DFT results

As measured, unstrained AlP (F-43m) has an electronic permittivity of 7.56. We ran PBEsol on wurtzite AlP (P6_3mc) (under uniaxial strain of +2% in the [11-20] direction) and found that its lowest optical phonon at the zone centre (negative if imaginary) is 98.67 cm⁻¹ and its mean electronic relative permittivity is 8.411.

We ran PBE on TaTiSi2 (Pmc21) (on the lattice of ZrTiSi2) (remark: doubtful) and found that its density of states at the Fermi level is 0.486 states/eV per atom.

When Gd6Os7Al16 (Fm-3m) is calculated with PBE+U, the net moment is 1.53 μB/atom.

We ran LDA on In1 N3 Sc2 (I4/mmm) (under uniaxial strain of -2.25% in the [001] direction) and found that its calculated band gap is 0.40 eV.